DFT results

compound & space group & method & remark & E_f [eV/atom] & lab value \\
\hline
cubic double perovskite Ba2ScTaO6 & - & r2SCAN+D3(BJ)-ATM & - & -3.55 & - \\
NbPd4 & I4/m & PET-OMat-S (machine-learned potential) & - & -0.37 & - \\
ZrAgAl2 & P4/mmm & PET-OMAD-S (machine-learned potential) & - & -0.39 & - \\
Hf3Sc3Ru4Ga2 & I4/mmm, no. 139 & PET-OMat-S (machine-learned potential) & - & -0.66 & - \\
TaNb3W2C3 & P3m1, no. 156 & GGA-PBEsol & - & -0.44 & - \\
ZnIn2SSe3 & P1, no. 1 & HSE & - & -0.74 & - \\
Ba2Ag2AsSb & P-6m2, no. 187 & GGA-PBEsol & - & -0.79 & - \\
BaPdBi2O6 & R3 & SevenNet-l3i5 (machine-learned potential) & - & -1.24 & - \\
K2YbCl4 & I4/mmm, no. 139 & r2SCAN+SOC & doubtful: it includes the strain energy of another functional's geometry & -2.36 & - \\
InGa4P4Sb & R3m, no. 160 & GGA-PBEsol & - & -0.23 & - \\
aluminium arsenate (AlAsO4) & P3121, no. 152 & DFT-LDA & - & -2.11 & formation enthalpy = -1431.1 kJ/mol (298.15 K) \\
dicopper oxide (Cu2O) & P43212, no. 96 & SevenNet-0 (machine-learned potential) & - & -0.39 & Cu2O (cubic, Pn-3m): formation enthalpy = -168.6 kJ/mol \\